First-principles data

PET-OMat-S (machine-learned potential) predicts that AuRhS2 (P2/c) has a bulk modulus B of 103 GPa.
CHGNet 0.3.0 (machine-learned potential) gives Y2CrAlO6 (P4/mmm) (remark: not the ground state) a bulk modulus B of 211 GPa.
In the lab, InAs (F-43m) shows a bulk modulus of 58 GPa (300 K). PBEsol gives wurtzite InAs (P63mc) a bulk modulus B of 56 GPa.
r2SCAN predicts that TlYbBr3 (Pm-3m) has a bulk modulus B of 27 GPa.
r2SCAN gives Y4InS3 (I4/mmm) a bulk modulus B of 79 GPa.
HSE06 gives Ti2S (P63/mmc) a bulk modulus B of 145 GPa.
SevenNet-0 (machine-learned potential) gives SnTiBr6 (Fm-3m) a bulk modulus B of 27 GPa.
r2SCAN predicts that In5BP3Sb3 (P3m1) has a bulk modulus B of 58 GPa.
r2SCAN gives Cr4Mg (I4/m) (in the unit cell of Cr4Al) a bulk modulus B of 232 GPa.
PET-OMat-S (machine-learned potential) gives Nb5WCo4 (P4/mmm) (in the unit cell of Nb5WMo4) a bulk modulus B of 162 GPa.
PBEsol predicts that PtCoGeSi (P4mm) (in the unit cell of PtTiGeSi) has a bulk modulus B of 99 GPa.
PET-OMat-S (machine-learned potential) gives CaMgNiGa2 (P4/mmm) a bulk modulus B of 57 GPa.